Computed values

At the DFT (PBEsol) level, Rh3Pd3Zn3InGa2 in Cmm2 (pressure: 2 GPa) shows an atomic volume of 13.9 Å³/atom.
At the rev-vdW-DF2 level, TaW2MoAs4 in Pmm2 (keeping the TaW2MoP4 lattice) shows an average DOS within approximately ±0.2 eV of the Fermi level of 0.454 states/eV per atom.